DFT results

compound; system; method; remark; ΔE for removal of neutral Br to infinity (all atoms frozen) [eV]
Si(111), with one H on each top Si atom, then modified (H replaced by Br: 0.9 per nm²); recoil ejection of Br from the surface, kick along the outward normal to the Br atom, which has 1 Br-Si bond to the surface and is outermost, 1.15 nm² cell at 0 K; r2SCAN+rVV10 on r2SCAN geometries; the same calculation in r2SCAN missed its lab check on differences between elements' cohesive energies; 3.82